Calculations on AlGa2ScN4 (#111) (+1% biaxial strain in the (001) plane) with PBE yield a hole mass (harmonic mean over directions) of 1.691 m_e.
With r2SCAN+D3(BJ), we obtain for PtSnS4 (#10) a hole mass (harmonic mean over directions) of 0.857 m_e.
Calculations on WHfLi2O6 (#146) with optB88-vdW yield a hole mass (harmonic mean over directions) of 2.215 m_e.
With PW91, we obtain for Ga5AlAs6 (P3m1) (-2.4% biaxial strain in the (0001) plane) a hole mass (harmonic mean over directions) of 0.126 m_e.
With GFN1-xTB (tight binding), we obtain for MoW3S4Se4 (#156) (+2.4% uniaxial strain along [1-100]) (remark: doubtful) a hole mass (harmonic mean over directions) of 1.279 m_e.
With mBJ, we obtain for AlGaO3 (#8) (-2% biaxial strain in the (001) plane) a hole mass (harmonic mean over directions) of 3.422 m_e.
Calculations on Al3Y2Sc3N8 (#8) (-1.6% biaxial strain in the (010) plane) with PBE yield a hole mass (harmonic mean over directions) of 1.050 m_e, an energy relative to the unstrained cell of 6.072 meV/atom and a mean in-plane stress, positive in tension of -5.364 GPa.
With PBEsol, we obtain for lanthanum stannate (#227) (-1.5% biaxial strain in the (001) plane) a hole mass (harmonic mean over directions) of 1.019 m_e, an energy relative to the unstrained cell of 5.919 meV/atom and a mean in-plane stress, positive in tension of -4.375 GPa.
Calculations on MgCd2Zn3O6 (P3m1) with PBE (remark: doubtful: the gap is so narrow that the bands may be inverted) yield a hole mass (harmonic mean over directions) of 0.513 m_e.
Calculations on Si6GeC5 (#157) (+2% biaxial strain in the (0001) plane) with PBE yield a hole mass (harmonic mean over directions) of 0.517 m_e and a mean in-plane stress, positive in tension of 8.501 GPa.
With LDA (VWN), we obtain for 2H-molybdenum(IV) telluride (#194) a hole mass (harmonic mean over directions) of 1.500 m_e.
With PBEsol, we obtain for Li2HOCl (#62) (+2.4% biaxial strain in the (001) plane, other dimensions held) (remark: doubtful) a hole mass (harmonic mean over directions) of 4.759 m_e.
With LDA, we obtain for Sc5InN6 (#187) a hole mass (harmonic mean over directions) of 0.300 m_e.
With PBEsol, we obtain for Zr2N2O (#139) (remark: doubtful) a hole mass (harmonic mean over directions) of 0.736 m_e.
Calculations on MoSeTe (P-6m2) with r²SCAN (remark: doubtful) yield a hole mass (harmonic mean over directions) of 0.866 m_e.
Calculations on ScYBi2O6 (#156) with r²SCAN yield a hole mass (harmonic mean over directions) of 0.596 m_e.
Calculations on AlIn2P2As (#44) with GLLB-SC yield a hole mass (harmonic mean over directions) of 0.236 m_e.
Calculations on GeSc2Se2Te2 (#5) (C2 order) with AM05 (remark: doubtful: the gap is so narrow that the bands may be inverted) yield a hole mass (harmonic mean over directions) of 0.289 m_e.
With r2SCAN+D3(BJ), we obtain for ordered Na0.5Li0.5C (#44) a hole mass (harmonic mean over directions) of 2.071 m_e.
With r²SCAN, we obtain for ordered Mg0.5Zn0.5O (#160) (+2.4% biaxial strain in the (0001) plane, other dimensions held) (remark: doubtful) a hole mass (harmonic mean over directions) of 0.781 m_e.
With PBE, we obtain for ordered Sn0.2Si0.8C (#156) (+1.12% shear strain between [1-100] and [11-20]) a hole mass (harmonic mean over directions) of 0.639 m_e, an energy relative to the unstrained cell of 0.727 meV/atom and a shear stress of 1.788 GPa.
With PW91, we obtain for cubic strontium titanium oxide (#221) (at 6 GPa) (remark: doubtful) a hole mass (harmonic mean over directions) of 1.096 m_e.
Calculations on B2NP (#187) (at 1.5 GPa) with rev-vdW-DF2 yield a hole mass (harmonic mean over directions) of 0.110 m_e.
Calculations on an ultrathin sheet of lead(II) selenide (+2.4% biaxial strain in its plane) with r²SCAN yield a hole mass (harmonic mean over directions) of 0.174 m_e, an energy relative to the unstrained cell of 12.08 meV/atom and a mean in-plane stress, positive in tension of 1.599 N/m.
With PBE, we obtain for ordered Mg0.5Zn0.5Se (#166) (+2% uniaxial strain along [0001]) (remark: doubtful: the gap is so narrow that the bands may be inverted) a hole mass (harmonic mean over directions) of 0.586 m_e.
Calculations on HfSi2N4 (#160) with GFN1-xTB (tight binding) (remark: doubtful) yield a hole mass (harmonic mean over directions) of 2.273 m_e.
With PBEsol, we obtain for GeSn2N4 (#11) (+1.8% shear strain between [100] and [010]) (remark: doubtful) a hole mass (harmonic mean over directions) of 5.102 m_e.
With PW91, we obtain for Pt3InAgO8 (#160) a hole mass (harmonic mean over directions) of 2.781 m_e.
Calculations on CdNa2Se2O6 (#166) with PBE yield a hole mass (harmonic mean over directions) of 4.798 m_e.
Calculations on strontium zirconium oxide (#62) with PBEsol (remark: doubtful) yield a hole mass (harmonic mean over directions) of 3.691 m_e.
With PBE, we obtain for TaNa2SbO6 (#148) a hole mass (harmonic mean over directions) of 2.551 m_e.
Calculations on sodium metagermanate (#36) (at 5 GPa) with AM05 yield a hole mass (harmonic mean over directions) of 3.195 m_e.